{"formula": "Ba3Ta1.25Nb3.75O15", "sg": "#127", "case": "disordered solid solution", "xc": "r2SCAN", "ΔH_mix [meV per atom]": -1.6, "interaction parameter of mixing Ω_mix [eV per shared site]": -0.040, "calculated density [g/cm³]": 6.39, "volume expansion relative to Vegard's rule [%]": 0.0}
{"formula": "Pd-Ga compound Pd3Ga7", "sg": "#229", "case": "(111)-oriented surface, Ga-terminated, with Pd3Ga3 beneath", "xc": "r2SCAN", "work function [eV]": 4.20}
{"formula": "dysprosium zinc sulfide (Dy2ZnS4)", "sg": "#62", "case": "Mg substituting for Dy (Mg_Dy), 4a site at (0, 0, 0)", "xc": "r2SCAN with HSE06 band edges", "free-to-bound emission linewidth at 300 K (electron capture in charge state 0) [eV]": 0.46}
{"formula": "CdGaSbS", "sg": "#160", "case": "vacant Cd site (Va_Cd)", "xc": "DD-RSH-CAM", "acceptor ionization energy (0/-) [eV]": 0.03, "Ec − ε(0/-) [eV]": 0.99, "ε(-/2-) − Ev [eV]": 0.12, "Ec − ε(-/2-) [eV]": 0.89}